According to r2SCAN-D4//ωB97X-D3(BJ), the gas-phase reaction of Ta((CH3)3CN)(N(CH3)2)3 with SiHCl3 giving Ta((CH3)3CN)(N(CH3)2)2(SiCl3) and HN(CH3)2 (remark: not checked against measurements; one step's saddle wasn't found in DFT) has a ΔH_TS (298 K, singlet, step 1 of 2, vs. separated reactants) of 43.1 kJ/mol.